formula & space group & system & method & remark & local magnetic moment of the Mn defect atom along the cell's [μB] \\
\hline
W (wolfram) & Im$\bar{3}$m & Mn$_{\mathrm{W}}$ center & RPBE & it's magnetic in only some functionals & 2.56 \\
Rh & Fm-3m & Mn on Rh's site & DFT (PBEsol) & - & 2.81 \\
Ir (iridium) & Fm$\bar{3}$m & Mn$_{\mathrm{Ir}}$ center & RPBE & - & 2.90 \\
Cu & Fm-3m & Mn on Cu's site & RPBE & - & 3.74 \\
TiSi2 & Fddd & Mn on Si's site, with a the shortest axis and c the longest & RPBE & - & 2.95 \\